F on O's site next to Y on Hf's site in HfSiO4 [I41/amd] (charge +1, spin 1/2, about Cs symmetry, nucleus: O with 1 Si at 1.60 Å and 2 Hf at 2.14 to 2.30 Å, 2.66 Å from the atom with the most spin, mean of 2 alike) was studied in r2SCAN on HSE06 geometries, where its net spin on the atom (in its Voronoi cell) equals 0.063 electrons.